Ba2Ru7O18 (space group P-1), interstitial N
functional: r2SCAN
change in cell volume induced by one extra nitrogen atom: 10.4 Å³
M_tot(host cell + one N atom) − M_tot(host cell): 1.11 Bohr magnetons

orthorhombic Cu5Ge2 (space group #63), interstitial N atom
functional: r2SCAN
change in cell volume induced by one extra nitrogen atom: 9.9 Å³
M_tot(host cell + one N atom) − M_tot(host cell): 0.00 Bohr magnetons

orthorhombic SrNbO3, interstitial N atom
functional: r2SCAN
change in cell volume induced by one extra nitrogen atom: 2.5 Å³
M_tot(host cell + one N atom) − M_tot(host cell): 0.00 Bohr magnetons

cubic TaW (space group #227), interstitial N atom
functional: r2SCAN
change in cell volume induced by one extra nitrogen atom: 7.6 Å³
M_tot(host cell + one N atom) − M_tot(host cell): 0.00 Bohr magnetons

rhombohedral La2MgRuO6 (space group #148), interstitial N atom
functional: r2SCAN
change in cell volume induced by one extra nitrogen atom: 13.1 Å³
M_tot(host cell + one N atom) − M_tot(host cell): -1 Bohr magnetons

tetragonal SrPr4Sn15 (space group #123), interstitial N atom
functional: r2SCAN
remark: 4f moments left out
change in cell volume induced by one extra nitrogen atom: 30.5 Å³
M_tot(host cell + one N atom) − M_tot(host cell): 0.00 Bohr magnetons